{"formula": "O3/GaN(0001) with OH and H2O on the top-layer Ga atoms in a 3:1 ratio", "case": "associative (non-dissociative) adsorption at 0.95 nm⁻²", "xc": "rev-vdW-DF2//r2SCAN+rVV10", "remark": "not checked against measurements; the slab has an unscreened polarization field; the surface is metastable, as it has a lower form", "adsorption energy (negative if bound) [eV]": -0.27}
{"formula": "AlN", "case": "aluminum-site vanadium, charge state 0, 2 unpaired spins, defect concentration 1e20 cm⁻³, isotropic average", "xc": "HSE06 (partly with r2SCAN force constants) + T-matrix and Boltzmann transport", "remark": "the same calculation in r2SCAN missed its lab check; leaves out scattering by the defect's spin or reorientation", "lattice thermal conductivity at 200 K [W/(m K)]": 309, "lattice thermal conductivity at 400 K [W/(m K)]": 144, "lattice thermal conductivity at 600 K [W/(m K)]": 96.6}
{"formula": "an O vacancy with added 2 H near the interface of amorphous HfO2 on amorphous InGa3Zn2O8", "case": "0.1 Å into the amorphous HfO2 from interface 2", "xc": "HISS", "remark": "one site in one model; the defect moves or rebonds away from this site; a lower structure may be missing; the passivant doesn't stay bonded at the defect; includes a wider rearrangement of the stack; not checked against measurements", "binding energy (positive if bound) relative to 2 free H atoms (Fermi level at the VBM of amorphous InGa3Zn2O8) [eV]": 11.16, "binding energy (positive if bound) relative to 2 free H atoms (Fermi level at mid-gap of amorphous InGa3Zn2O8) [eV]": 7.35}
{"formula": "the gas-phase ligand exchange MoO2F2 + AlH3 → MoH(O)2F + AlH2F", "xc": "transition-state theory with Eckart tunneling on CCSD(T)//ωB97X-D3(BJ)", "remark": "not checked against measurements; in ωB97M-V at 300 °C it's limited by collisions, so only an upper bound; overstated, as the saddle lies below the reactants; the pair may be trapped as a complex; a second search found a slower path, over a saddle; its basis overbinds saddles with such heavy atoms, so the barrier is probably too low", "log10 of the rate constant in cm³ molecule⁻¹ s⁻¹ (100 °C, high-pressure limit)": -9.4, "log10 of the rate constant in cm³ molecule⁻¹ s⁻¹ (200 °C, high-pressure limit)": -9.3, "log10 of the rate constant in cm³ molecule⁻¹ s⁻¹ (300 °C, high-pressure limit)": -9.3, "log10 of the rate constant in cm³ molecule⁻¹ s⁻¹ (400 °C, high-pressure limit)": -9.2}
{"formula": "gaseous [InI3]2", "case": "name: indium triiodide dimer", "xc": "ωB97M-V//ωB97X-D3(BJ)", "change in the cation's energy on relaxing from the neutral's geometry (the cation is rearranged) [eV]": -0.94, "change in the anion's energy on relaxing from the neutral's geometry [eV]": -1.27}
{"formula": "non-crystalline InGaZnO4 formed by cooling at 3 kelvin per picosecond", "case": "In atom (bonded to 6 O at 2.14 to 2.27 Å), melt-quench model no. 5, without defects", "xc": "HSE06 on r2SCAN geometries", "remark": "such values missed their lab check, which had only other elements; a learned potential made the glass", "quadrupole coupling C_Q of ¹¹⁵In [MHz]": 183}
{"formula": "amorphous phase of In-Ga-Zn-O with 1:2:1 cation stoichiometry", "case": "Zn atom (neighbours O at 1.90 and 1.90 Å; H at 1.61 Å; nearest metal Zn at 2.89 Å; 1.61 Å from the defect) at an O vacancy holding two H (charge 0; as two H on metals; the missing O was bonded to 1 Ga and 3 Zn; nearest metals Zn at 1.7 Å, Zn at 1.9 Å, Zn at 1.9 Å, Ga at 2.4 Å and In at 3.5 Å)", "xc": "r2SCAN ΔSCF", "remark": "not checked against measurements; a learned potential made the glass; includes a lasting rearrangement of the glass", "core-level Zn 2p binding-energy shift (relative to its element's mean in the defect-free film) [eV]": 0.45}
{"formula": "interstitial C at the metastable form of the coincidence interface of NiAl(110) with N-terminated wurtzite AlN(000-1)", "case": "one solute atom per 0.93 nm², matched at 8:11 surface cells, rotated by 12.4°, AlN strained by 3.7% and -2.7%", "xc": "r2SCAN meta-GGA", "remark": "not checked against measurements; an idealized interface, with no sites tried inside the AlN; the clean interface may be only metastable; the conductor would break within itself first; the fracture surfaces are metastable; includes a transfer of charge that parted faces wouldn't have", "free-surface segregation energy from an interstitial site in bulk NiAl (negative if bound) (solute on the AlN fracture surface) [eV]": -4.66}
{"formula": "atomic Si adsorbed on Ru/Si-terminated CsCl-type RuSi(110)", "xc": "rev-vdW-DF2", "remark": "this method missed its lab check", "formation energy (against SiH4(g) and H2(g)) [eV]": -0.08}
{"formula": "amorphous In-Ga-Zn oxide (In:Ga:Zn = 1:4:1)", "case": "In atom (neighbours O at 2.14, 2.15, 2.17, 2.19, 2.22 and 2.39 Å; nearest metal Ga at 3.04 Å; 4.05 Å from the defect) at an O vacancy holding two H (charge +1; as H2; the missing O was bonded to 1 In and 2 Ga; nearest metals Ga at 2.1 Å, In at 2.5 Å, Ga at 2.6 Å, Ga at 2.9 Å and Ga at 3.4 Å)", "xc": "LAK on r2SCAN geometries", "remark": "not checked against measurements; a learned potential made the glass; the isotropic part lacks core polarization; this form is never the stable one in HSE06", "isotropic ¹¹⁵In hyperfine coupling [MHz]": 42.5, "principal ¹¹⁵In hyperfine value (smallest in size) [MHz]": 42.0, "principal ¹¹⁵In hyperfine value (middle in size) [MHz]": 42.7, "principal ¹¹⁵In hyperfine value (largest in size) [MHz]": 42.9}
{"formula": "HfO2", "sg": "Pca21", "case": "hafnium-site zirconium, most favourable atomic arrangement for each defect charge", "xc": "HSE06 hybrid DFT", "remark": "not checked against measurements", "relaxation volume (charge -1, Fermi level at the valence band top) [Å³]": 3.3, "relaxation volume (charge -1, Fermi level at the conduction band bottom) [Å³]": 1.9}
{"formula": "Bi-doped 3C-SiC (F-43m) with 3.7% of the C sites substituted (1.8×10²¹ cm⁻³)", "case": "periodic neutral impurities, r2SCAN lattice of the undoped host, spin-orbit coupling neglected", "xc": "r2SCAN meta-GGA", "remark": "not checked against measurements; the valence band edge is ill-defined", "calculated mean energy of the impurity band in the gap (above the valence band edge) [eV]": 0.60, "calculated bottom of the impurity band in the gap (above the valence band edge) [eV]": 0.18, "calculated top of the impurity band in the gap (above the valence band edge) [eV]": 1.00, "filling of the impurity band in the gap [%]": 100, "share on Bi of the impurity band in the gap [%]": 30, "share on Bi's neighbors of the impurity band in the gap [%]": 16}
{"formula": "Ag_2 adsorbed on the (2×2) O(hcp)/Ru(0001) surface at 0.25 ML O coverage", "case": "best structure from the search, no reaction with the substrate", "xc": "RPBE", "remark": "the same calculation in r2SCAN+rVV10 missed its lab check", "binding energy per atom against isolated adatoms (positive if bound) [eV]": 0.00, "energy to detach one atom as an isolated adatom [eV]": 0.00, "energy per atom relative to the bulk metal [eV]": 0.33, "binding energy per atom against free atoms (positive if bound) [eV]": 1.68}
{"formula": "the gas-phase ion-pair formation e⁻ + SH(NEtMe) → S(NEtMe)⁺ + H⁻ + e⁻", "xc": "r2SCAN-D4//ωB97X-D3(BJ)", "remark": "not checked against measurements", "thermochemical threshold energy at 0 K [eV]": 9.72}
{"formula": "Mo3S4", "sg": "R-3", "case": "geometry optimized at the r²SCAN level", "xc": "r2SCAN + Boltzmann transport with a constant mean free path", "remark": "this method missed its lab check; the mean Hall coefficient's sign depends on the scattering that is assumed; the bands' parts of the mean Hall coefficient nearly cancel, so unequal scattering could change even its sign", "ordinary weak-field Hall coefficient at 295 K (negative if electron-like) (field along a) [×10⁻¹⁰ m³/C]": -2.84, "ordinary weak-field Hall coefficient at 295 K (negative if electron-like) (field along c) [×10⁻¹⁰ m³/C]": 2.16, "ordinary weak-field Hall coefficient at 295 K (negative if electron-like) (averaged over directions) [×10⁻¹⁰ m³/C]": -1.17}
{"formula": "SiMe4 adsorbed on β-Si3N4(0001) with 6.0 F and 6.0 NH per nm²", "case": "associative (non-dissociative) adsorption at 0.67 nm⁻²", "xc": "r2SCAN+rVV10", "shortest nonbonded distance from adsorbate H to surface H [Å]": 2.21}
{"formula": "Mo", "sg": "Im-3m", "case": "Cl at a vacancy trap site, Cl coordinated by 9 Mo, vacancy formation energy included, Cl referenced to gas-phase Cl2", "xc": "RPBE on rescaled r2SCAN geometries", "remark": "not checked against measurements", "solution energy (without zero-point energy) [eV]": 3.32, "solution energy (with zero-point energy from r2SCAN) [eV]": 3.34}
{"formula": "amorphous SiO2 with 4.1 OH per nm²", "case": "etch step (*O)SiF3 + HF(g) + H2O(g) → *OH + H2O(g) + SiF4(g) (HF breaking the last Si-O back bond, with H2O as the proton's relay; once the site has reacted with 2 HF), at a site where one Si atom starts bonded to F at 1.57, F at 1.57, F at 1.57, O at 1.59 Å, 1.45 nm² cell", "xc": "transition-state theory on rev-vdW-DF2//r2SCAN+rVV10", "remark": "r2SCAN+rVV10 missed its lab check on barriers; one patch of a glass that a learned potential made; one site of one small amorphous model; the products lie above the transition state; the surface is metastable, as it has a lower form", "log10 of the rate constant of crossing the barrier in s⁻¹ (from the adsorbed state, 25 °C)": 2.5, "log10 of the rate constant of crossing the barrier in s⁻¹ (from the adsorbed state, 250 °C)": 7.0, "log10 of the rate constant of crossing the barrier in s⁻¹ (from the adsorbed state, 600 °C)": 9.4}
{"formula": "Si(100)(2×1) with H–Si–Si–H dimers after taking up 1.7 × 10¹⁴ HCl/cm²", "case": "recoil ejection of SiH2 from the surface, surface-normal impulse toward the vacuum on all of SiH2, linked to the slab by 2 Si–Si bonds, its Si located 1.82 Å below the uppermost atom, 1.18 nm² cell at 0 K", "xc": "RPBE on r2SCAN geometries", "remark": "the same calculation in r2SCAN missed its lab check on differences between elements' cohesive energies", "frozen-atom removal energy (to take neutral SiH2 far away with every atom frozen) [eV]": 4.39}
{"formula": "gaseous Zn(OSiMe3)⁺", "case": "singlet, rearranged, cation of: (trimethylsiloxo)zinc", "xc": "ωB97X-D3(BJ)", "Hirshfeld charge on the Zn atom [e]": 0.65}
{"formula": "CoSi2", "sg": "Fm-3m", "case": "freestanding 1.23 nm thick membrane with (111) surface orientation, made, slab of 12 atomic layers cleaved to leave Si 0.77 Å above the underlying Co plane on each face, upper face carrying an ordered array of 8.2 F adatoms per nm²", "xc": "r2SCAN meta-GGA", "height of F above the film's highest atom [Å]": 1.60, "shortest distance from adsorbed F to Si [Å]": 1.60}
{"formula": "Si_Hf at the 180° domain wall on (010) in polar orthorhombic HfO2 (space group Pca2_1)", "case": "with the tetragonal pattern kept and the polar layers in register, at -1% biaxial strain across the polar axis, charge 0, defect at (0, 0, 0) of the non-polar parent's cell, one defect per 53 Å² of wall, wall moving with oxygen staying in its cation tetrahedron", "xc": "LDA on r2SCAN+rVV10 geometries", "remark": "not checked against measurements", "barrier for the same area of wall without the defect [eV]": 0.128}
{"formula": "SnAgLi2", "sg": "F-43m", "case": "geometry optimized at the r²SCAN level", "xc": "LAK", "product ρλ of resistivity and mean free path (constant mean free path) [×10⁻¹⁶ Ω m²]": 12.2}
{"formula": "adsorbate-free Ir (111) facet", "case": "Cl atom (in Cl2Si; bonded to Si) of reacted Si2Cl6 (split into Cl2Si (on Ir), Cl3Si (on Ir) and Cl (on Ir)), adsorbate coverage of 0.98 per nm²", "xc": "r2SCAN ΔSCF on r2SCAN+rVV10 geometries", "remark": "its lab check passed, but had no case like this; other products may be lower", "core-level Cl 2p3/2 binding energy (from the Fermi level, calibrated to one measured line) [eV]": 198.83}